1. α-cristobalite SiO2(101) with 4.9 single silanols per nm², band of the antisymmetric deformation of CH3 bonded to Si (6 modes per cell) at the reacting site before the step O-SiMe3* + HfCl4 → O-HfCl3* + SiMe3Cl (earlier: SiMe3(NMe2) binds at O-H and loses NMe2 as HNMe2), 1.6 nm² cell: GGA-PBEsol (remark: not checked against measurements; rough, from few k-points) infrared intensity per cell, sum of the two in-plane polarizations 6.3 km/mol